First-principles data

r²SCAN gives Sr4SnRu3O12 (P21/c) a calculated density of 6.45 g/cm3, an energy above the lowest-energy combination of other phases of 22 meV atom⁻¹, an E_coh per atom of 5.31 eV per atom and a total DOS at the Fermi energy of 0.05 per eV per atom.
HSE predicts that rhombohedral Ba₂NF (R3̄m) has a calculated band-gap energy of 1.9 eV.